Simulation summary

PET-MAD-S 1.6 (machine-learned potential) run on orthorhombic N3 P1 Ti1 (Amm2) finished: Voigt–Reuss–Hill shear modulus = 77.85 GPa, Young's modulus (Voigt–Reuss–Hill average) = 203.3 GPa, ν (Hill average) = 0.306, isotropic aggregate VP = 9.453 km/s, polycrystalline transverse sound velocity = 5.000 km/s, Debye temperature derived from elastic moduli = 709.7 K
PET-OMat-S (machine-learned potential) run on tetragonal gallium(III) antimonide (GaSb) (I4̄m2) finished: Voigt–Reuss–Hill shear modulus = 25.51 GPa, Young's modulus (Voigt–Reuss–Hill average) = 65.32 GPa, total energy per atom referenced to the wurtzite (B4) structure = 171.2 meV/atom [measured: GaSb (F-43m): shear modulus = 34 GPa (polycrystal, 298 K); GaSb (zincblende, F-43m): Young's modulus = 88 GPa (isotropic polycrystal average)]
PBE+D3(BJ) run on MoSSe (P63mc) finished: Voigt–Reuss–Hill shear modulus = 44.30 GPa, Young's modulus (Voigt–Reuss–Hill average) = 106.6 GPa, elastic modulus C11 = 208.3 GPa, elastic modulus C12 = 47.32 GPa, elastic modulus C13 = 12.53 GPa
MACE-MPA-0 (machine-learned potential) run on monoclinic Cu2 In1 O4 Sc1 (C2/m) finished: Voigt–Reuss–Hill shear modulus = 34.54 GPa, Young's modulus (Voigt–Reuss–Hill average) = 94.45 GPa, ν (Hill average) = 0.367, isotropic aggregate VP = 5.573 km/s, polycrystalline transverse sound velocity = 2.554 km/s, Debye temperature derived from elastic moduli = 357.7 K